When an O atom (bonded to 2 In and 1 Ga; 3.75 Å from the defect) at an O vacancy holding one H (charge -1; as H on metal; the missing O was bonded to 3 In; nearest metals In at 1.6 Å, In at 1.9 Å, In at 2.1 Å, Zn at 3.0 Å and Zn at 3.3 Å) in InGaZnO4 (amorphous, low density, 4.75 g/cm³) is calculated with HSE06 on r2SCAN geometries (remark: such values missed their lab check; a learned potential made the glass; it may ionize in a larger cell; metals trap two of the electrons, and in HSE06 such forms are almost never as stable as charge +1), the ¹⁷O QCC (C_Q) is -4.10 MHz. When an O atom (bonded to 1 In and 2 Zn; 3.24 Å from the defect) at an O vacancy holding one H (charge +1; as H on metal; the missing O was bonded to 1 Ga and 2 Zn; nearest metals Ga at 1.8 Å, Zn at 1.9 Å, Zn at 2.3 Å, Zn at 2.6 Å and Ga at 3.3 Å) in amorphous multicomponent oxide with In, Ga and Zn cations in a mole ratio of 1:3:6 is calculated with r2SCAN (remark: such values missed their lab check; a learned potential made the glass), the ¹⁷O QCC (C_Q) is 4.06 MHz and the η (EFG) is 0.37. We ran LAK on r2SCAN geometries on an O atom (bonded to 1 In, 1 Ga and 1 Zn at 1.83 to 2.12 Å) in amorphous multicomponent oxide with In, Ga and Zn cations in a mole ratio of 2:1:1 (melt-quench model no. 2, without defects) (remark: such values missed their lab check; a learned potential made the glass) and found that its ¹⁷O QCC (C_Q) is 4.52 MHz.